First-principles data

| crystal | symmetry | system | theory | remark | lowest optical phonon at the zone centre (negative if imaginary) [cm⁻¹] |
|---|---|---|---|---|---|
| FeGa₂Se₄ | No. 111 | - | r²SCAN | not the ground state; doubtful | 76.08 |
| BaCu₂Se₂ | No. 164 | at the lattice parameters of SrCu₂Se₂ | SevenNet-0 (machine-learned potential) | - | 39.63 |
| GaBrI₂ | No. 2 | - | LDA | - | 25.57 |
| BaCuSn | No. 187 | at the lattice parameters of BaAuSn | PBEsol | - | 87.33 |